Calculations on ordered SnS0.5Se1.5 [Cm] (on the lattice of Ge2SSe3) with HSE06+D3(BJ) yield a theoretical direct band gap of 2.458 eV. With r2SCAN, we obtain for In3Ga2P2Bi3 [R3m] a density of electronic states g(E) within roughly 0.2 eV on either side of the Fermi level of 0.116 states/eV per atom. Calculations on TiAu8 [I4/mmm] with r2SCAN yield a length of lattice vector a of 8.945 angstrom, a length of lattice vector c of 3.922 angstrom, a density ρ of 17.18 g cm⁻³ and an average nearest-neighbor distance ⟨d_NN⟩ of 2.840 angstrom. Calculations on ZrPdSi [P-62m] with PBEsol yield a lowest optical phonon frequency at Γ (imaginary shown as negative) of 97.90 cm⁻¹. With r2SCAN+rVV10, we obtain for ordered GeSe0.25Te0.75 [Pm] (+0.8% uniaxial strain along [100]) (remark: doubtful: the gap is so narrow that the bands may be inverted) an electron effective mass of 0.29 m_0. With HSE06, we obtain for YScTi2V2Ir4 [C222] (-4.5% biaxial strain in the (001) plane, other dimensions held) a density of electronic states g(E) within roughly 0.2 eV on either side of the Fermi level of 0.425 states/eV per atom, an E_strain of 103.3 meV atom⁻¹ and a ⟨σ_∥⟩ (tension positive) of -22.79 GPa. Calculations on Ti2ZrMoTe8 [P2/m] with r2SCAN+rVV10 yield a theoretical energy band gap of 0.00 eV. With LDA, we obtain for SnSi4C3Ge2 [Imm2] a ΔE_f of 0.25 eV atom⁻¹. Calculations on Hf2Sn [P63/mmc] with HSE06 yield a density of electronic states g(E) within roughly 0.2 eV on either side of the Fermi level of 0.313 states/eV per atom, a Hill shear modulus of 63.05 GPa, a modulus of elasticity (Hill average) of 160.9 GPa, a C11 of 214.2 GPa, a C12 of 97.98 GPa and a C13 of 49.96 GPa. Calculations on Li2AgF3 [P-3m1] with HSE06 yield a theoretical energy band gap of 3.90 eV. Calculations on Ga2Bi2Te5 [P-3m1] with r2SCAN+rVV10 yield a density ρ of 7.273 g cm⁻³, an average nearest-neighbor distance ⟨d_NN⟩ of 2.993 angstrom, a length of lattice vector a of 4.286 angstrom, a length of lattice vector c of 17.16 angstrom and an average distance from the Te site to the atoms in its nearest-neighbour shell of 3.053 angstrom. Calculations on W2TiS2Se4 [P3m1] with LDA (remark: doubtful: it includes the strain energy of another functional's geometry) yield a ΔE_f of -0.82 eV atom⁻¹. With PBEsol, we obtain for Ir2Co8NiRu [C2] a magnetization M of 0.99 Bohr magnetons per atom. With HSE06, we obtain for Ag2ClI [P3m1] (+0.5% uniaxial strain along [11-20]) a theoretical energy band gap of 1.65 eV. In the lab, unstrained HgS (F-43m) shows a refractive index of 3.37 (at 589 nm, cation coordination 4, mean if anisotropic). With HLE16, we obtain for beta-HgS [F-43m] (+2.4% uniaxial strain along [110]) a strong-absorption edge at α = 10 × 10⁴ cm⁻¹ of 2.024 eV, a reflectance at 589 nm of 22.86 %, an index of refraction at 589 nm of 2.726, an extinction coefficient at 589 nm of 0.502, an index of refraction at 193 nm of 1.527 and an extinction coefficient at 193 nm of 0.041. Calculations on Ru7Rh [P-6m2] with r2SCAN yield a density of electronic states g(E) within roughly 0.2 eV on either side of the Fermi level of 0.801 states/eV per atom. With WC, we obtain for CsHgN3O6 [R3] (-3% biaxial strain in the (0001) plane) a theoretical direct band gap of 2.143 eV. With r2SCAN, we obtain for Zn8SeS3Te4 [C2] an electron effective mass of 0.14 m_0. With LDA, we obtain for Zr4Rh4Sb3As [P-43m] a theoretical direct band gap of 1.244 eV. With HSE06+D3, we obtain for GeH3F [P21/c] a theoretical energy band gap of 7.08 eV. With PBEsol, we obtain for ScPd8 [I4/mmm] a bulk modulus of 187 GPa. Calculations on antiperovskite Ti3InN (-1% biaxial strain in the (001) plane) with HSE06 yield a theoretical energy band gap of 0.00 eV. With PET-MAD-S 1.6 (machine-learned potential), we obtain for BeZn4Te5 [I-4] (on the lattice of BeCd4Te5) a C44 of 26.33 GPa, a Poisson's ratio (Hill) of 0.131, a polycrystalline longitudinal elastic wave velocity v_l of 3.336 km s⁻¹, a shear sound speed (polycrystalline) of 2.173 km s⁻¹ and a Debye temperature derived from elastic moduli of 223.2 K. Calculations on TiFe4In [F-43m] with OFR2 (remark: doubtful) yield a magnetization M of 1.05 Bohr magnetons per atom.